Calculated properties

Within ωB97X-D3(BJ), the transition state for the gas-phase addition reaction MoO2I2 + CH3OH → MoO(CH3O)(OH)I2 (singlet reaction channel) is found to have a bond-breaking H···O distance of 1.25 angstrom, a breaking-bond H-O MBO of 0.37, a r_Mo–O (forming bond) of 2.10 angstrom, a forming-bond Mo-O Mayer BO of 0.57, a r_H–O (forming bond) of 1.17 angstrom and a forming-bond H-O Mayer BO of 0.53.

Within ωB97X-D3(BJ), the pre-reaction complex of the gas-phase reaction MoOF4 + B(OH)(OSiH3)2 → Mo(OB(OSiH3)2)(OH)F4 (singlet; second reactant: a molecular model of boron's hydroxyl; surface modeled: silica) is found to have a r(H–O) of the scissile bond of 0.97 angstrom, a Mayer bond order of the H–O bond broken in the reaction of 0.87, a Mo–O separation for the bond created by the reaction of 2.40 angstrom, a molybdenum-oxygen bond order from Mayer analysis for the bond that the reaction forms of 0.20, a H–O separation for the bond created by the reaction of 4.42 angstrom and a hydrogen-oxygen bond order from Mayer analysis for the bond that the reaction forms of 0.00.

the transition state of the gas-phase reaction CH3C(O)OH + SiF(OSiH3)3 → HF + Si(OSiH3)3(OC(O)(CH3)) (singlet path; second reactant: a molecular model of a fluoride; surface modeled: silica) was studied in ωB97X-D3(BJ), where its bond-breaking H···O distance equals 1.18 angstrom, its breaking-bond H-O MBO equals 0.54, its bond-breaking Si···F distance equals 2.01 angstrom, its breaking-bond Si-F MBO equals 0.50, its r_H–F (forming bond) equals 1.15 angstrom and its forming-bond H-F Mayer BO equals 0.48.

the gas-phase reaction H2O + Si(CH3)(OSiH3)3 → CH4 + Si(OH)(OSiH3)3 (second reactant: a molecular model of a methyl; surface modeled: a low-k organosilicate) was studied in ωB97X-D3(BJ), where its length of the reacting H–O bond in the first reactant equals 0.96 angstrom, its MBO of the reacting H–O bond in reactant 1 equals 1.00, its bond distance d(Si–C) (reactant 2, reacting bond) equals 1.84 angstrom, its Mayer bond order of the reacting Si-C bond in the second reactant equals 1.22 and its second reactant's Hirshfeld charge on the reaction-site silicon atom equals 0.57 e.

the gas-phase reaction Ru(chd)(CO)2 + Si(OH)(NH2)3 → RuH(OSi(NH2)3)(chd)(CO)2 (second reactant: a molecular model of a silanol on nitride; surface modeled: silicon nitride; chd: 1,3-cyclohexadiene) was studied in ωB97X-D3(BJ) (remark: the new group bends back onto the metal, which a surface may not allow), where its distance in the product between the formerly bonded H and O atoms equals 2.71 angstrom, its Mayer bond order (MBO) of the cleaved H–O bond in the product equals 0.00, its length of the newly formed Ru–H bond in the product equals 1.59 angstrom, its Ru-H Mayer BO (bond formed, product) equals 0.81, its length of the newly formed Ru–O bond in the product equals 2.10 angstrom and its Ru-O Mayer BO (bond formed, product) equals 0.49.

the gas-phase reaction Ru(dmbd)(CO)2 + Si(OH)(NH2)3 → RuH(OSi(NH2)3)(dmbd)(CO)2 (second reactant: a molecular model of a silanol on nitride; surface modeled: silicon nitride; dmbd: 2,3-dimethylbutadiene) was studied in ωB97X-D3(BJ) (remark: the new group bends back onto the metal, which a surface may not allow; the path may end in a higher isomer of the product), where its distance in the product between the formerly bonded H and O atoms equals 3.74 angstrom, its Mayer bond order (MBO) of the cleaved H–O bond in the product equals 0.03, its length of the newly formed Ru–H bond in the product equals 1.59 angstrom, its Ru-H Mayer BO (bond formed, product) equals 0.90, its length of the newly formed Ru–O bond in the product equals 2.18 angstrom and its Ru-O Mayer BO (bond formed, product) equals 0.46.

Within ωB97X-D3(BJ), the transition state of the gas-phase reaction CoCp(CO) + Si(OH)(CH3)(OSiH3)2 → CoH(OSi(CH3)(OSiH3)2)Cp(CO) (singlet path; second reactant: a molecular model of a silanol beside a methyl; surface modeled: a low-k organosilicate) is found to have a bond-breaking H···O distance of 1.40 angstrom, a breaking-bond H-O MBO of 0.25, a r_Co–H (forming bond) of 1.47 angstrom, a forming-bond Co-H Mayer BO of 0.62, a r_Co–O (forming bond) of 1.92 angstrom and a forming-bond Co-O Mayer BO of 0.55.

Within ωB97X-D3(BJ), the transition state of the gas-phase reaction CH3C(O)OH + Si(CH3)(OSiH3)3 → CH4 + Si(OSiH3)3(OC(O)(CH3)) (singlet path; second reactant: a molecular model of a methyl; surface modeled: a low-k organosilicate) is found to have a bond-breaking H···O distance of 1.31 angstrom, a breaking-bond H-O MBO of 0.39, a bond-breaking Si···C distance of 2.09 angstrom, a breaking-bond Si-C MBO of 0.68, a r_H–C (forming bond) of 1.34 angstrom and a forming-bond H-C Mayer BO of 0.47.

Within ωB97X-D3(BJ), the reactant complex of the gas-phase protolysis Ni(acac)2 + HCl → Ni(acac)Cl + Hacac (triplet; Hacac: acetylacetone (enol), acac: acetylacetonate) is found to have a H–O separation for the bond created by the reaction of 1.74 angstrom and a hydrogen-oxygen bond order from Mayer analysis for the bond that the reaction forms of 0.07.

the gas-phase reaction CH3C(O)OH + Si(NH2)(OSiH3)3 → NH3 + Si(OSiH3)3(OC(O)(CH3)) (second reactant: a molecular model of an amino group on oxide; surface modeled: silicon oxynitride) was studied in ωB97X-D3(BJ), where its length of the reacting H–O bond in the first reactant equals 0.97 angstrom, its MBO of the reacting H–O bond in reactant 1 equals 0.95, its bond distance d(Si–N) (reactant 2, reacting bond) equals 1.70 angstrom, its Mayer bond order of the reacting Si-N bond in the second reactant equals 1.31 and its second reactant's Hirshfeld charge on the reaction-site silicon atom equals 0.58 e.

Within ωB97X-D3(BJ), the gas-phase reaction Al(CH3CH(CH3)O)(CH3)2 + Si(NH2)(OSiH3)3 → Al(NHSi(OSiH3)3)(CH3)2 + CH3CH(CH3)OH (second reactant: a molecular model of an amino group on oxide; surface modeled: silicon oxynitride) is found to have a length of the new hydrogen–oxygen bond in the second reaction product of 0.96 angstrom and a H-O Mayer BO (bond formed, product 2) of 0.98.

Within ωB97X-D3(BJ), the gas-phase reaction Mo(MeCp)(CO)(NO) + SiH3OH → MoH(OSiH3)(MeCp)(CO)(NO) (second reactant: a molecular model of a lone silanol, in its smallest model; surface modeled: silica) is found to have a distance in the product between the formerly bonded H and O atoms of 3.48 angstrom, a Mayer bond order (MBO) of the cleaved H–O bond in the product of 0.00, a length of the newly formed Mo–H bond in the product of 1.69 angstrom, a Mo-H Mayer BO (bond formed, product) of 0.78, a length of the newly formed Mo–O bond in the product of 2.04 angstrom and a Mo-O Mayer BO (bond formed, product) of 0.73.

Within ωB97X-D3(BJ), the reactant complex of the gas-phase reaction Al(CH3CH(CH3)O)(CH3)2 + Si(OOH)(OSiH3)3 → Al(OOSi(OSiH3)3)(CH3)2 + CH3CH(CH3)OH (singlet; second reactant: a molecular model of a hydroperoxide; surface modeled: silica) is found to have a H–O separation for the bond created by the reaction of 1.60 angstrom and a hydrogen-oxygen bond order from Mayer analysis for the bond that the reaction forms of 0.14.

the gas-phase reaction CH3C(O)OH + SiF(OSiH3)3 → HF + Si(OSiH3)3(OC(O)(CH3)) (second reactant: a molecular model of a fluoride; surface modeled: silica) was studied in ωB97X-D3(BJ), where its length of the reacting H–O bond in the first reactant equals 0.97 angstrom, its MBO of the reacting H–O bond in reactant 1 equals 0.95, its bond distance d(Si–F) (reactant 2, reacting bond) equals 1.58 angstrom, its Mayer bond order of the reacting Si-F bond in the second reactant equals 1.22 and its second reactant's Hirshfeld charge on the reaction-site silicon atom equals 0.63 e.

an intermediate of the gas-phase silylation Ir(acac)(CO)2 + SiHCl3 → Ir(SiCl3)(CO)2 + Hacac (singlet, whose only reacting bonds are the old Ir-O and the new Ir-Si; Hacac: acetylacetone (enol), acac: acetylacetonate) was studied in ωB97X-D3(BJ), where its H–O separation for the bond created by the reaction equals 2.56 angstrom and its hydrogen-oxygen bond order from Mayer analysis for the bond that the reaction forms equals 0.00.

the Mo(CO)5···Si(OH)(NH2)3 precursor complex en route to MoH(OSi(NH2)3)(CO)5 in the gas phase (singlet; second reactant: a molecular model of a silanol on nitride; surface modeled: silicon nitride) was studied in ωB97X-D3(BJ), where its r(H–O) of the scissile bond equals 0.96 angstrom, its Mayer bond order of the H–O bond broken in the reaction equals 0.92, its Mo–H separation for the bond created by the reaction equals 3.24 angstrom, its molybdenum-hydrogen bond order from Mayer analysis for the bond that the reaction forms equals 0.00, its Mo–O separation for the bond created by the reaction equals 3.74 angstrom and its molybdenum-oxygen bond order from Mayer analysis for the bond that the reaction forms equals 0.00.

the transition state of the gas-phase reaction MoCp2 + SiH3OH → MoH(OSiH3)Cp2 (triplet path; second reactant: a molecular model of a lone silanol, in its smallest model; surface modeled: silica) was studied in ωB97X-D3(BJ), where its bond-breaking H···O distance equals 1.61 angstrom, its breaking-bond H-O MBO equals 0.12, its r_Mo–H (forming bond) equals 1.69 angstrom, its forming-bond Mo-H Mayer BO equals 0.68, its r_Mo–O (forming bond) equals 2.68 angstrom and its forming-bond Mo-O Mayer BO equals 0.25.

Within ωB97X-D3(BJ), the transition state of the gas-phase addition MoO2F2 + CH3OH → MoO(CH3O)(OH)F2 (singlet path) is found to have a bond-breaking H···O distance of 1.26 angstrom, a breaking-bond H-O MBO of 0.38, a r_Mo–O (forming bond) of 2.07 angstrom, a forming-bond Mo-O Mayer BO of 0.61, a r_H–O (forming bond) of 1.18 angstrom and a forming-bond H-O Mayer BO of 0.51.

the transition state of the gas-phase reaction Al(CH3CH(CH3)O)(CH3)2 + SiH3NHSiH3 → Al(N(SiH3)2)(CH3)2 + CH3CH(CH3)OH (singlet path; second reactant: a molecular model of an imide bridge; surface modeled: silicon nitride) was studied in ωB97X-D3(BJ), where its r_H–O (forming bond) equals 1.23 angstrom and its forming-bond H-O Mayer BO equals 0.46.

Within ωB97X-D3(BJ), the gas-phase reaction Al(CH3CH(CH3)O)(CH3)2 + Si(OH)(OSiH3)3 → Al(OSi(OSiH3)3)(CH3)2 + CH3CH(CH3)OH (second reactant: a molecular model of a lone silanol; surface modeled: silica) is found to have a length of the new hydrogen–oxygen bond in the second reaction product of 0.96 angstrom and a H-O Mayer BO (bond formed, product 2) of 0.98.

Within ωB97X-D3(BJ), the product complex of the gas-phase protolysis Rh(acac)(cod) + N2H4 → Rh(NH2NH)(cod) + Hacac (singlet; Hacac: acetylacetone (enol), acac: acetylacetonate, cod: 1,5-cyclooctadiene) is found to have a H–O separation for the bond created by the reaction of 1.02 angstrom and a hydrogen-oxygen bond order from Mayer analysis for the bond that the reaction forms of 0.84.

the gas-phase reaction Ru(acac)2(CO) + SiH3OH → RuH(OSiH3)(acac)2(CO) (second reactant: a molecular model of a lone silanol, in its smallest model; surface modeled: silica; acac: acetylacetonate) was studied in ωB97X-D3(BJ) (remark: the product's new H bridges the metal and a ligand's carbon; a species has a lower, rearranged form), where its distance in the product between the formerly bonded H and O atoms equals 3.44 angstrom, its Mayer bond order (MBO) of the cleaved H–O bond in the product equals 0.03, its length of the newly formed Ru–H bond in the product equals 1.62 angstrom, its Ru-H Mayer BO (bond formed, product) equals 0.58, its length of the newly formed Ru–O bond in the product equals 1.94 angstrom and its Ru-O Mayer BO (bond formed, product) equals 0.67.

the transition state of the gas-phase reaction Hf(CH3O)(MeCp)2(CH3) + SiH3OH → Hf(OSiH3)(MeCp)2(CH3) + CH3OH (singlet path; second reactant: a molecular model of a lone silanol, in its smallest model; surface modeled: silica) was studied in ωB97X-D3(BJ), where its r_H–O (forming bond) equals 1.25 angstrom and its forming-bond H-O Mayer BO equals 0.36.

Within ωB97X-D3(BJ), the transition state (TS) of H2O(g) + cyclo[CH2SiH2CH2SiH2](g) → CH3SiH2CH2SiH2OH(g) (singlet path; second reactant: a molecular model of a carbosilane ring of two Si; surface modeled: a low-k organosilicate) is found to have a bond-breaking H···O distance of 1.07 angstrom, a breaking-bond H-O MBO of 0.67, a bond-breaking Si···C distance of 2.24 angstrom, a breaking-bond Si-C MBO of 0.64, a r_H–C (forming bond) of 1.64 angstrom and a forming-bond H-C Mayer BO of 0.26.

Within ωB97X-D3(BJ), the transition state of the gas-phase protolysis Ir(acac)(CO)2 + HCOOH → Ir(HCOO)(CO)2 + Hacac (singlet path; Hacac: acetylacetone (enol), acac: acetylacetonate) is found to have a r_H–O (forming bond) of 1.18 angstrom and a forming-bond H-O Mayer BO of 0.53.

the gas-phase reaction Ru(C2H5)Cp(CO) + Si(OH)2(OSiH3)2 → RuH(OSi(OH)(OSiH3)2)(C2H5)Cp(CO) (second reactant: a molecular model of a geminal silanol; surface modeled: silica) was studied in ωB97X-D3(BJ) (remark: a species has a lower, rearranged form), where its distance in the product between the formerly bonded H and O atoms equals 2.30 angstrom, its Mayer bond order (MBO) of the cleaved H–O bond in the product equals 0.00, its length of the newly formed Ru–H bond in the product equals 1.58 angstrom, its Ru-H Mayer BO (bond formed, product) equals 0.76, its length of the newly formed Ru–O bond in the product equals 2.05 angstrom and its Ru-O Mayer BO (bond formed, product) equals 0.55.

the transition state of the gas-phase reaction MoO2Br2 + Si(OH)(NH2)3 → MoO(OSi(NH2)3)(OH)Br2 (singlet path; second reactant: a molecular model of a silanol on nitride; surface modeled: silicon nitride) was studied in ωB97X-D3(BJ) (remark: another of the model's groups binds in the highest saddle, which may lie too low), where its bond-breaking H···O distance equals 1.31 angstrom, its breaking-bond H-O MBO equals 0.30, its r_Mo–O (forming bond) equals 2.31 angstrom, its forming-bond Mo-O Mayer BO equals 0.41, its r_H–O (forming bond) equals 1.14 angstrom and its forming-bond H-O Mayer BO equals 0.60.

the transition state of the gas-phase reaction Si(CH3)3(OCH3) + B(OH)(OSiH3)2 → Si(CH3)3(OB(OSiH3)2) + CH3OH (singlet path; second reactant: a molecular model of boron's hydroxyl; surface modeled: silica) was studied in ωB97X-D3(BJ), where its r_H–O (forming bond) equals 1.03 angstrom and its forming-bond H-O Mayer BO equals 0.77.

Within ωB97X-D3(BJ), the transition state of the gas-phase reaction H2O + cyclo[OSiH2OSiH2OSiH2OSiH2] → HOSiH2OSiH2OSiH2OSiH2OH (singlet path; second reactant: a molecular model of a siloxane ring of four Si; surface modeled: silica) is found to have a bond-breaking H···O distance of 1.37 angstrom, a breaking-bond H-O MBO of 0.33, a bond-breaking Si···O distance of 1.83 angstrom, a breaking-bond Si-O MBO of 0.70, a r_H–O (forming bond) of 1.09 angstrom and a forming-bond H-O Mayer BO of 0.59.

Within ωB97X-D3(BJ), the gas-phase reaction H2O + cyclo[NHSiH2NHSiH2] → NH2SiH2NHSiH2OH (second reactant: a molecular model of a silazane ring of two Si; surface modeled: silicon nitride) is found to have a distance in the product between the formerly bonded H and O atoms of 3.53 angstrom, a Mayer bond order (MBO) of the cleaved H–O bond in the product of 0.00, a length of the newly formed H–N bond in the product of 1.01 angstrom, a H-N Mayer BO (bond formed, product) of 0.95, a length of the newly formed Si–O bond in the product of 1.64 angstrom and a Si-O Mayer BO (bond formed, product) of 1.21.

Within ωB97X-D3(BJ), the transition state for Si(CH3)3(OCH3) + Si(OH)(CH3)(OSiH3)2 → Si(CH3)(OSiH3)2(OSi(CH3)3) + CH3OH in the gas phase (singlet path; second reactant: a molecular model of a silanol beside a methyl; surface modeled: a low-k organosilicate) is found to have a r_H–O (forming bond) of 1.05 angstrom and a forming-bond H-O Mayer BO of 0.72.

the gas-phase TS connecting the reactants CH3CH2OH and Si(NH2)(OSiH3)3 with the products NH3 and Si(OSiH3)3(OCH2CH3) (singlet path; second reactant: a molecular model of an amino group on oxide; surface modeled: silicon oxynitride) was studied in ωB97X-D3(BJ), where its bond-breaking H···O distance equals 1.23 angstrom, its breaking-bond H-O MBO equals 0.41, its bond-breaking Si···N distance equals 1.85 angstrom, its breaking-bond Si-N MBO equals 0.93, its r_H–N (forming bond) equals 1.26 angstrom and its forming-bond H-N Mayer BO equals 0.49.